Calculated properties

crystal, symmetry, system, functional, result
ScTiRu2, P4/mmm, ruthenium-99 Mössbauer spectra, r²SCAN, isomer shift against Ru metal (Ru) -0.05 mm/s; quadrupole coupling (Ru) -0.10 mm/s; field gradient Vzz (Ru) -1.26 ×10²¹ V/m²; field gradient's asymmetry (Ru) 0.40
Zr2TcRu, Fm-3m, ruthenium-99 Mössbauer spectra, r²SCAN, isomer shift against Ru metal (Ru) -0.02 mm/s; quadrupole coupling (Ru) 0.00 mm/s
RuRhInSn, Pmmm, 99Ru Mössbauer spectrum, r²SCAN, isomer shift against Ru metal (Ru) -0.83 mm/s; quadrupole coupling (Ru) -0.20 mm/s; field gradient Vzz (Ru) -2.61 ×10²¹ V/m²; field gradient's asymmetry (Ru) 0.82
Sc3RuZn8, P3m1, 99Ru Mössbauer spectrum, r²SCAN, isomer shift against Ru metal (Ru) -0.62 mm/s; quadrupole coupling (Ru) 0.10 mm/s; field gradient Vzz (Ru) 1.32 ×10²¹ V/m²; field gradient's asymmetry (Ru) 0.00
Ru3Rh, P63/mmc, ruthenium-99 Mössbauer spectra, r²SCAN, isomer shift against Ru metal (Ru) -0.01 mm/s; quadrupole coupling (Ru) 0.05 mm/s; field gradient Vzz (Ru) 0.60 ×10²¹ V/m²; field gradient's asymmetry (Ru) 0.51
Sr2Co3RuGe4, P-4m2, ruthenium-99 Mössbauer spectra, r²SCAN, isomer shift against Ru metal (Ru) -0.38 mm/s; quadrupole coupling (Ru) 0.25 mm/s; field gradient Vzz (Ru) 3.19 ×10²¹ V/m²; field gradient's asymmetry (Ru) 0.07
LaRu2Ga2B, P4/mmm, ruthenium-99 Mössbauer spectra, r²SCAN, isomer shift against Ru metal (Ru) -0.34 mm/s; quadrupole coupling (Ru) -0.55 mm/s; field gradient Vzz (Ru) -7.15 ×10²¹ V/m²; field gradient's asymmetry (Ru) 0.11
WRuP, Pnma, ruthenium-99 Mössbauer spectra, r²SCAN, isomer shift against Ru metal (Ru) -0.32 mm/s; quadrupole coupling (Ru) -0.21 mm/s; field gradient Vzz (Ru) -2.76 ×10²¹ V/m²; field gradient's asymmetry (Ru) 0.66